- amorphous InGaZnO4 of low density (4.75 g/cm³), In atom (bonded to 4 O; 3.60 Å from the defect) at an O vacancy (charge 0; the missing O was bonded to 1 In, 1 Ga and 2 Zn; nearest metals Zn at 2.1 Å, Ga at 2.2 Å, In at 2.3 Å, Zn at 2.4 Å and Zn at 3.0 Å): HSE06 on r²SCAN geometries (remark: such values missed their lab check, which had only other elements; a learned potential made the glass) nuclear quadrupole interaction constant C_Q(¹¹⁵In) -341 MHz